r²SCAN gives B2 TmCd an electronic density of states at the Fermi level N(E$_F$) of 0.67 per eV per atom.
r²SCAN predicts that Ta$_6$CoGa$_2$ (P$\bar{6}$2m, hexagonal) has a mean imaginary part of the interband dielectric function from 800 to 2500 nm of 39.
r²SCAN gives Hf2V3Rh (R-3m) a modulus of elasticity in shear of 73.7 GPa, a tensile modulus of 195 GPa, a negative ratio of transverse to axial strain of 0.32, a mass per unit volume of 10.5 g/cm³, a bulk modulus of elasticity of 183 GPa and a universal anisotropy of 0.16.
r2SCAN+rVV10 predicts that Sr$_7$SnP$_6$ (Ibam, orthorhombic) has a formation energy per atom of -1.13 eV per atom.
r²SCAN gives Cr$_5$NiIr$_6$ (Immm, orthorhombic) an abs(m$_{spin}$) on Ni (SOC) of 0.35 Bohr magnetons.
r²SCAN predicts that SrGa2Al2 (I4/mmm) has a λ at the reflectance dip of 580 nm and a reflectance at the local minimum of the reflection spectrum of 58 %.
r²SCAN predicts that SrLa$_3$Ir$_8$ (R3m, rhombohedral) has an unscreened plasma frequency of 2.71 eV, a root-mean-square Fermi velocity of 2.59 ×10⁵ m/s, a product of electrical resistivity ρ and carrier mean free path λ of 19.3 ×10⁻¹⁶ Ω m², a lowest free-carrier plasma energy of 2.57 eV, a highest plasma frequency ω$_p$ in any direction of 2.77 eV and a figure of merit ρλ along the optimal transport axis of 18.4 ×10⁻¹⁶ Ω m².
r²SCAN predicts that Fe(N2H4)(PO4) (Pccn) has a net magnetization of 0.00 μ_B/atom.
r²SCAN gives ZrVGe (P4/nmm, tetragonal) a mean atoms-in-molecules (AIM) basin volume for Zr of 15.8 Å3, a mean atoms-in-molecules (AIM) basin volume for V of 12.8 Å3 and a mean atoms-in-molecules (AIM) basin volume for Ge of 22.4 Å3.
r2SCAN+rVV10 predicts that K$_3$HfS$_3$ (C2/m, monoclinic) has an electron DOS effective mass of 1.6 mₑ, a CB effective density of states at 300 K of 4.9e+19 per cm³, an energy of the next conduction band above the lowest one of 0.27 eV, a hole effective mass of 0.90 mₑ, a density of states effective mass of holes of 2.6 mₑ and an effective density of states in the valence band at 300 K of 1.1e+20 per cm³.
r2SCAN+rVV10 predicts that the 237Np Mössbauer spectrum of Rb4YNp3S8 (R-3m) has a δ(Np) relative to NpAl$_2$ of 22 mm/s.
HSE gives BaGdZn$_3$GaO$_7$ (P6$_3$mc, hexagonal) a computed band-gap energy of 3.88 eV.
r²SCAN predicts that Mg$_2$Pd$_3$P$_2$ (C2/m, monoclinic) has a ⟨q$_{Bader}$⟩(Mg) of 1.64 e, a ⟨q$_{Bader}$⟩(Pd) of -0.56 e and a ⟨q$_{Bader}$⟩(P) of -0.80 e.
r²SCAN predicts that LaMg$_{14}$Al (P$\bar{6}$m2, hexagonal) has a hyperbolic bandwidth of 0.00 eV and a mean imaginary part of the interband dielectric function from 800 to 2500 nm of 81.
r2SCAN+U predicts that KUTiO5 (C2/c) has a mean atoms-in-molecules (AIM) basin volume for K of 19.5 Å3, a mean atoms-in-molecules (AIM) basin volume for U of 15.6 Å3, a mean atoms-in-molecules (AIM) basin volume for Ti of 8.6 Å3 and a mean atoms-in-molecules (AIM) basin volume for O of 17.6 Å3.
r²SCAN predicts that Ti$_2$Mn$_3$Si (P6$_3$/mmc, hexagonal) has a N_3d(E$_F$) of Ti in states/(eV·Ti atom) of 0.70, a N_3d(E$_F$) of Mn in states/(eV·Mn atom) of 0.50 and a N_3p(E$_F$) of Si in states/(eV·Si atom) of 0.14.